Simulation summary

According to LAK on r2SCAN geometries, a Zn atom (bonded to 4 O; 3.43 Å from the defect) at interstitial H (charge -1; as H on metal; nearest metals Zn at 1.6 Å, Zn at 1.7 Å, Ga at 2.8 Å, Ga at 3.3 Å and Zn at 3.4 Å) in amorphous ternary oxide containing gallium and zinc in a mole ratio of 1 to 1 (remark: such values missed their lab check; a learned potential made the glass; usually not the lowest form at this charge; includes a lasting rearrangement of the glass; the sign means little, as η is near 1) has a ⁶⁷Zn quadrupolar coupling constant C_Q of -11.9 MHz.
At the r2SCAN meta-GGA level, a Zn atom (bonded to 4 O; 3.70 Å from the defect) at an O vacancy holding two H (charge +2; as one H on metal and a hydroxyl; the missing O was bonded to 2 In and 2 Zn; nearest metals In at 2.1 Å, In at 2.1 Å, Zn at 2.2 Å, Zn at 2.5 Å and Ga at 3.4 Å) in amorphous InGaZnO4 (cooled at 3 K/ps) (remark: such values missed their lab check; a learned potential made the glass) shows a ⁶⁷Zn quadrupolar coupling constant C_Q of -25.6 MHz and an EFG asymmetry parameter η of 0.53.
At the r2SCAN meta-GGA level, a Zn atom (bonded to 4 O at 1.94 to 2.10 Å) in amorphous Ga-Zn oxide (Ga:Zn = 1:5) (defect-free, quenched sample 7) (remark: such values missed their lab check; a learned potential made the glass; the sign means little, as η is near 1) shows a ⁶⁷Zn quadrupolar coupling constant C_Q of 25.7 MHz and an EFG asymmetry parameter η of 0.98.
According to HSE06 on r2SCAN geometries, a Zn atom (bonded to 4 O; 2.57 Å from the defect) at an O vacancy holding two H (charge +2; as one H on metal and a hydroxyl; the missing O was bonded to 4 Zn; nearest metals Zn at 1.9 Å, Zn at 1.9 Å, Zn at 2.1 Å, Zn at 3.2 Å and Zn at 3.4 Å) in amorphous In-Zn oxide (In:Zn = 1:3) (remark: such values missed their lab check; a learned potential made the glass) has a ⁶⁷Zn quadrupolar coupling constant C_Q of 26.1 MHz.
At the LAK on r2SCAN geometries level, a Zn atom (bonded to 4 O; 3.67 Å from the defect) at an O vacancy holding one H (charge +1; as H on metal; the missing O was bonded to 1 In and 3 Zn; nearest metals Zn at 1.7 Å, Zn at 2.0 Å, Zn at 2.3 Å, In at 2.8 Å and In at 3.1 Å) in amorphous ternary oxide containing indium and zinc in a mole ratio of 1 to 2 (remark: such values missed their lab check; a learned potential made the glass; includes a lasting rearrangement of the glass) shows a ⁶⁷Zn quadrupolar coupling constant C_Q of -13.8 MHz.
According to r2SCAN meta-GGA, a Zn atom (bonded to 4 O; 3.71 Å from the defect) at interstitial H (charge -1; as H on metal; nearest metals Zn at 1.7 Å, Zn at 1.8 Å, Zn at 2.2 Å, Zn at 2.7 Å and Zn at 2.7 Å) in amorphous In-Zn oxide (In:Zn = 1:5) (remark: such values missed their lab check; a learned potential made the glass; usually not the lowest form at this charge) has a ⁶⁷Zn quadrupolar coupling constant C_Q of 16.7 MHz and an EFG asymmetry parameter η of 0.74.
According to HSE06 on r2SCAN geometries, a Zn atom (with a share of the trapped electrons; neighbours O at 1.95, 1.96 and 2.04 Å; nearest metal Ga at 2.33 Å; 3.9 Å from the defect) at interstitial H (charge -1; as a hydroxyl; nearest metals Zn at 2.3 Å, Ga at 2.4 Å, Zn at 2.9 Å, Ga at 2.9 Å and Ga at 3.1 Å) in amorphous ternary oxide containing gallium and zinc in a mole ratio of 2 to 1 (remark: such values missed their lab check; a learned potential made the glass; metals trap two of the electrons; includes a lasting rearrangement of the glass) has a ⁶⁷Zn quadrupolar coupling constant C_Q of 21.7 MHz and an EFG asymmetry parameter η of 0.19.
At the HSE06 on r2SCAN geometries level, a Zn atom (neighbours O at 1.90, 1.97 and 1.99 Å; H at 1.66 Å; nearest metal Zn at 2.63 Å; 1.66 Å from the defect) at an O vacancy holding one H (charge +1; as H on metal; the missing O was bonded to 2 In and 2 Zn; nearest metals Zn at 1.8 Å, In at 2.2 Å, In at 2.2 Å, Zn at 2.9 Å and Zn at 3.5 Å) in amorphous In-Ga-Zn oxide (In:Ga:Zn = 5:1:3) (remark: such values missed their lab check; a learned potential made the glass) shows a ⁶⁷Zn quadrupolar coupling constant C_Q of -17.2 MHz and an EFG asymmetry parameter η of 0.24.
At the r2SCAN meta-GGA level, a Zn atom (bonded to 2 O; to 3 O without the defect; 1.44 Å from the defect) at an O vacancy (charge 0; the missing O was bonded to 4 Zn; nearest metals Zn at 1.4 Å, Zn at 1.4 Å, Zn at 1.7 Å, Zn at 3.1 Å and Zn at 3.4 Å) in amorphous ternary oxide containing gallium and zinc in a mole ratio of 1 to 2 (remark: such values missed their lab check; a learned potential made the glass) shows a ⁶⁷Zn quadrupolar coupling constant C_Q of 40.0 MHz and an EFG asymmetry parameter η of 0.46.
According to HSE06 on r2SCAN geometries, a Zn atom (bonded to 4 O at 1.92 to 2.07 Å) in amorphous In-Zn oxide (In:Zn = 2:1) (defect-free, quenched sample 3) (remark: such values missed their lab check; a learned potential made the glass) has a ⁶⁷Zn quadrupolar coupling constant C_Q of 21.5 MHz.
At the r2SCAN meta-GGA level, a Zn atom (bonded to 4 O; 2.50 Å from the defect) at two interstitial H from a split H2 (charge 0; as one H on metal and a hydroxyl; the metals nearest to either H are In at 1.9 Å, Zn at 2.4 Å, Zn at 2.4 Å, Zn at 2.5 Å and Zn at 2.5 Å) in amorphous In-Ga-Zn oxide (In:Ga:Zn = 2:1:2) (remark: such values missed their lab check; a learned potential made the glass) shows a ⁶⁷Zn quadrupolar coupling constant C_Q of -24.6 MHz and an EFG asymmetry parameter η of 0.54.
According to LAK on r2SCAN geometries, a Zn atom (bonded to 4 O; 2.84 Å from the defect) at an O vacancy holding one H (charge -1; as H on metal; the missing O was bonded to 1 In and 2 Zn; nearest metals Zn at 1.7 Å, Zn at 1.9 Å, In at 2.1 Å, Zn at 3.3 Å and Zn at 3.5 Å) in amorphous ternary oxide containing indium and zinc in a mole ratio of 1 to 1 (remark: such values missed their lab check; a learned potential made the glass; it may ionize in a larger cell; metals trap two of the electrons, and in HSE06 such forms are almost never as stable as charge +1) has a ⁶⁷Zn quadrupolar coupling constant C_Q of 16.8 MHz.